tetragonal HfMg3Pd4 (110) surface [P4/mmm], 6.9 Å thick layer; PET-OMat-S (machine-learned potential); γ_surf: 1.12 J m⁻²
tetragonal Mg3O4Zn (100) surface [P4/nmm], 6.0 Å thick layer; r2SCAN+rVV10; γ_surf: 2.40 J m⁻²
monoclinic Pt6Zn5Zr [C2/m], neutral zinc vacancy (site 2 of 3), 36-atom simulation cell, with respect to the elemental phases; r2SCAN (remark: doubtful); energy of formation: 1.22 eV
Ag4Te11SI4 [P1], far pair; SOGGA (remark: doubtful: it includes the strain energy of another functional's geometry); pair binding energy (negative = bound): -0.061 eV
orthorhombic Cd3MgTe4 [Amm2], substitutional bismuth impurity at the tellurium site (next to 2 Cd and 2 Mg), 1 out of 16; PBEsol; substitution energy E_sub: 2.23 eV
PtPd5Ag4 [P4/mmm]; MACE-MPA-0 (machine-learned potential); heat of formation: -0.03 eV/atom
trigonal Co3NiRh2 (11-20) surface [P3m1], 3.9 Å thick layer; r2SCAN; E_vac − EF: 4.51 eV
orthorhombic BiGeY (001) surface [Cmcm], 10.4 Å thick layer; r2SCAN+rVV10+SOC (remark: doubtful: it includes the strain energy of another functional's geometry); γ_surf: 0.80 J m⁻²
rhombohedral Ga8P5Sb3 [R3], neutral gallium vacancy (next to 4 P), 32-atom simulation cell, with respect to the elemental phases; PET-MAD-S 1.6 (machine-learned potential); energy of formation: 2.60 eV
orthorhombic B4Ir4RhY2 [Fmmm], substitutional palladium impurity at the iridium site (site 1 of 2), 1 out of 12; PBEsol; DOS near EF (about ±0.4 eV): 0.317 states/eV per atom
monoclinic Al5As4GaP2 [C2]; r2SCAN; mean Al–neighbor distance (6 nearest neighbors): 2.599 angstrom; mean Ga–neighbor distance (6 nearest neighbors): 2.631 angstrom
orthorhombic Ge4La2PdRh (110) surface [Amm2], 6.2 Å thick layer; HISS (remark: doubtful: it includes the strain energy of another functional's geometry); γ_surf: 1.15 J m⁻²
monoclinic Ag4Fe2SSe7Sn2 [Pm]; HSE06 (remark: not the ground state); maximum local spin moment: 3.459 μB
monoclinic Se10Sn2TaTi2 [C2/m], 2D form, 1 monolayer; r2SCAN+D3(BJ); E_vac − EF: 5.52 eV
CaYS2 [P4/mmm]; PBEsol; elastic Debye temperature θD: 445.8 K
tetragonal Ag4BaSb2 [P42/mnm]; PET-OMAD-S (machine-learned potential); average volume per atom: 23.3 Å3/atom
tetragonal CoNiZr4 [I422], neutral antisite cobalt on the nickel sublattice, 24-atom supercell; PBEsol; DOS near EF (about ±0.4 eV): 1.200 states/eV per atom
orthorhombic AgMg2Y [Cmcm], neutral boron at an interstitial site, 32-atom simulation cell, with respect to the elemental phases; LDA (remark: doubtful: it includes the strain energy of another functional's geometry); energy of formation: 0.88 eV
SrAg7Zn5 [C2]; r2SCAN; lattice parameter along the a axis: 10.67 angstrom; unit cell dimension b: 9.386 angstrom; lattice parameter c: 5.198 angstrom
IrRhZnAl [F-43m], (110) surface, 4.2 Å film; PBEsol+DMFT; largest screened d-shell local moment in the paramagnetic phase: 0.129 μB; largest instantaneous d-electron local moment: 1.115 μB; mass enhancement m*/m: 1.099
monoclinic HgKSe (001) surface [C2/m], 21.7 Å thick layer; HSE06@PBE; computed bandgap: 1.34 eV
tetragonal Cd2Hg5Te7 [I-4m2], neutral tellurium vacancy (site 2 of 4), 28-atom supercell; HSE06; computed widest gap in the density of states around EF: 0.779 eV; computed energy gap between occupied and unoccupied states: 0.779 eV
monoclinic As2GaIn3N2 (010) surface [Cm], 7.7 Å thick layer; HISS; conduction band minimum below the vacuum level: 4.11 eV
cubic Al4ScTa [F-43m], neutral antisite scandium on the aluminum sublattice, 24-atom supercell; LDA; DOS near EF (about ±0.4 eV): 0.467 states/eV per atom
AuGeLa, slab model of the (11-20) surface, thickness ≈ 9 Å, indices referred to the ordered cell; PBEsol; lattice parameter along the a axis: 4.116 angstrom; unit cell dimension b: 7.658 angstrom; mean NN distance: 2.718 angstrom; thickness excluding van der Waals radii: 7.057 angstrom
TiSi2-type Al2Ru (001) surface, 4.4 Å thick layer; PBEsol+DMFT; largest screened d-shell local moment in the paramagnetic phase: 0.111 μB; largest instantaneous d-electron local moment: 1.431 μB; mass enhancement m*/m: 1.124
Ti3PtSe6 [R-3], neutral Se vacancy, 30-atom cell; r2SCAN+SOC; DOS near EF (about ±0.4 eV): 0.560 states/eV per atom
hexagonal AlCu3Nb2 (10-10) surface [P63/mmc], 4.3 Å thick layer; r2SCAN+D3(BJ); E_vac − EF: 3.89 eV
tetragonal Au3GaMg4 (110) surface [P4/mmm], 11.6 Å thick layer; OFR2; E_vac − EF: 4.02 eV
monoclinic BiISe [P21/m]; TASK; hole effective mass (harmonic mean over directions): 1.647 m0
Ta8Rh2GaSn [P422]; PET-OMAD-S (machine-learned potential); G_Hill: 65.85 GPa; polycrystalline Young's modulus (Hill): 178.0 GPa; highest Gamma-point phonon wavenumber of the calculated cell: 315.9 cm^-1; polycrystalline Poisson's ratio ν (Hill average): 0.351; speed of sound (longitudinal, polycrystalline): 4.402 km/s; isotropic aggregate VS: 2.108 km/s
trigonal PtSe2Te2Zr [P-3m1], neutral platinum vacancy, 24-atom supercell; r2SCAN; DOS near EF (about ±0.4 eV): 0.342 states/eV per atom